Simulation summary

Sc₈AsP₃Se₄ in R-3m, No. 166 by DFT-r2SCAN -> states at the Fermi level 0.41 per eV per atom
La2MgZn4Al3 in P-4m2 by DFT-r2SCAN -> states at the Fermi level 0.36 per eV per atom